According to PET-OMat-S (machine-learned potential), tetragonal zinc silicate (Zn2SiO4) in I-42m has a lowest zone-center optical phonon frequency (negative if imaginary) of 135.6 1/cm, a lattice thermal conductivity at 300 K, averaged over x, y and z of 19.84 W m⁻¹ K⁻¹, a phonon thermal conductivity κ_ph in the plane normal to c at 300 K of 18.66 W m⁻¹ K⁻¹, a c-axis phonon thermal conductivity κ_ph at T = 300 K of 22.21 W m⁻¹ K⁻¹ and an average lattice thermal conductivity of the isotopically pure crystal at 300 K of 20.78 W m⁻¹ K⁻¹.
According to r2SCAN, HgZn3Se4 in P-43m (remark: doubtful: two programs disagree under PBEsol) has an average high-frequency dielectric constant of 7.446 and a n_∞ (orientational average) of 2.729.
According to WC+SOC, tetragonal HfTaNb2Ge2 in I4mm has a theoretical energy band gap of 0.00 eV.
According to LDA, TiNb2 in P63/mmc (remark: doubtful: the cell and its end members may not have kept one structure) has a mixing energy relative to Ti and Nb in the P6/mmm structure of -2.231 meV/atom.
At the PET-OMAD-S (machine-learned potential) level, TaIr in I41/amd (remark: without LO-TO splitting) shows an ω_max(Γ) of 195 1/cm.
According to r2SCANh, trigonal magnesium sulfide (MgS) in P3m1 has a theoretical energy band gap of 4.71 eV.
According to PBEsol, cubic AlAgCu4 in F-43m (remark: without LO-TO splitting) has an ω_max(Γ) of 362 1/cm.
According to PET-OMat-S (machine-learned potential), hexagonal HfPdGa in P-6m2 has an elastic modulus C44 of 41.73 GPa, a Hill-averaged Poisson ratio of 0.339, an aggregate compressional wave velocity V_P of 4.026 km s⁻¹, an isotropic aggregate V_S of 1.989 km s⁻¹ and a Θ_D (elastic) of 257.4 K.
According to CAM-B3LYP, triclinic BaAg2GeSSe3 in P1 has a theoretical energy band gap of 3.75 eV.
At the rigid-ion Morse (force field) level, orthorhombic SrMg2Zr2O7 in Imm2 (remark: doubtful) shows a lowest zone-center optical phonon frequency (negative if imaginary) of 82.28 1/cm.
According to SCAN, Co2NiZnN in P4/mmm has a theoretical energy band gap of 0.00 eV.
At the PBE0 level, trigonal Al4AsSb3 in P3m1 (+3% uniaxial strain along [0001]) shows a theoretical energy band gap of 1.55 eV.